Simulation summary

DFT (LDA) gives Si substituting for Ga in Sc10Ga3As3 in P-62m (1 in 6) (remark: doubtful: it includes the strain energy of another functional's geometry) a substitution energy of -0.62 eV.

PBE0 predicts that In4Al2P3Sb2As in R3 has a calculated band gap of 1.07 eV.

vdW-DF2 predicts that Pb4Sn4Se2TeS5 in Immm (remark: doubtful: it includes the strain energy of another functional's geometry) has a formation energy of -0.52 eV/atom.

PET-MAD-S 1.6 (machine-learned potential) predicts that a tantalum atom occupying a niobium lattice site in Nb2Pt9Au in P4/mmm (site fraction 1/8) has a substitution energy of -0.17 eV.

rVV10 predicts that a neutral C-on-Cu antisite in Cu2PtC6N8H6 in P-3m1 (69-atom cell) (remark: doubtful: the cell isn't fully relaxed) has a net spin moment of the cell of 1 μB and a largest spin moment on one atom of 0.597 μB.

DFT (r2SCAN) predicts that a titanium atom occupying a zirconium lattice site in Zr2Rh2Ag in P4/mbm (site fraction 1/12) has a density of states within about 0.4 eV of the Fermi level of 0.639 states/eV per atom.

PET-OMAD-S (machine-learned potential) predicts that a (100)-oriented surface of CaAuBi2 in I4/mmm (film thickness 7.0 Å) has a surface energy of 0.56 J/m2.

DFT-PBEsol gives a (010)-oriented surface of Mg3ZnO4 in Cm (film thickness 6.6 Å) an ionization energy of 5.59 eV.

DFT (LDA) predicts that neutral interstitial rhenium in Re2SeTe3 in P-1 (36-atom cell, chemical potentials of the pure elements) (remark: doubtful: it includes the strain energy of another functional's geometry) has a formation energy of 4.11 eV.

DFT (r2SCAN) gives a neutral Cd vacancy (site 1 of 2) in Mg3Cd3Zn2O8 in Amm2 (32-atom cell, from the pure elements) a formation energy of 3.82 eV.

r2SCAN+SOC predicts that an aluminum atom occupying a zinc lattice site (site 1 of 3) in Sr2Pd3CuZn4 in P-4m2 (25% Al substitution) has a density of states within about 0.4 eV of the Fermi level of 0.397 states/eV per atom.

DFT (r2SCAN) predicts that the (100) surface of Tl5BiSe4 in C2/m (8.4 Å film) has a surface energy of 0.12 J/m2.